Computed values

When NbTa2Se2Te4 (Cm) (uniaxial [001] strain of +1.5%) is calculated with PBE+D3(BJ), the atomic volume is 24 Å3/atom.
We ran PBE+D3(BJ) on AgLi7O4 (R-3m) and found that its electron band mass is 0.83 m₀.
We ran PBEsol on GeBiSbTe4 (R3m) (biaxially strained by +1% in the (0001) plane) and found that its unit-cell parameter a is 4.312 Å, its cell parameter along the c axis is 39.19 Å, its calculated density is 7.214 g/cm³, its avg. NN distance r_NN is 3.001 Å, its min. Te–1NN distance is 2.892 Å and its largest Te–ligand distance in the first coordination shell is 3.376 Å.
When SiO2 (P1) (-2.4% biaxial strain in the (001) plane) is calculated with PBE0@PBE, the calculated VBM–CBM gap is 8.3 eV. Measurements on unstrained SiO2 (phase not stated) find a band gap of 8.8 eV.
When VTa2O6 (P42/mnm) (spins antiparallel between neighbouring (001) planes) is calculated with BLYP, the magnetic moment per atom is 0.0 Bohr magnetons per atom.
We ran HSE06@PBE on AlB7N8 (Cm) (at 2 GPa) and found that its calculated VBM–CBM gap is 3.2 eV.
When AlAuHf (F-43m) is calculated with PBEsol, the formation enthalpy is -0.5 eV/atom.
When Rb3NaH4 (Pmmm) is calculated with PBE (remark: doubtful), the hole eff. mass (directional harmonic avg.) is 0.859 m₀.
We ran PBEsol on GeSnO4 (Cmmm) (remark: doubtful) and found that its average high-frequency dielectric constant is 4.646 and its orientationally averaged refractive index in the long-wavelength limit is 2.155.
We ran PW91 on ZrTa2NbN4 (P2/m) and found that its formation enthalpy is -1.4 eV/atom.
We ran PBE on TiMg2SiO6 (R3) (under uniaxial strain of +3% in the [0001] direction, other dimensions fixed) and found that its avg. NN distance r_NN is 1.883 Å, its min. Ti–1NN distance is 1.906 Å and its largest Ti–ligand distance in the first coordination shell is 2.065 Å.
We ran r²SCAN on Ni4PdAuMn2 (Pmmm) and found that its magnetic moment per atom is 1.3 Bohr magnetons per atom.
We ran PBE on CrTaO4 (chromium tantalate) (I41md) (in the ferromagnetic phase) and found that its maximum local spin moment is 3.006 μB.
We ran MACE-MPA-0 (machine-learned potential) on Ge2SnSiO8 (P1) (biaxially strained by -0.75% in the (001) plane) and found that its ΔE vs. the undeformed cell is 0.380 meV atom⁻¹ and its average in-plane stress (tensile positive) is -0.450 GPa.
We ran GLLB-SC on PI3 (phosphorus triiodide) (R-3) (at 8 GPa) and found that its hole eff. mass (directional harmonic avg.) is 0.454 m₀.
We ran MACE-MPA-0 (machine-learned potential) on SiGe7 (Pmm2) (+0.75% shear deformation between [100] and [010]) and found that its min. optical phonon freq. at Γ (imag. as negative) is 80.45 cm^-1.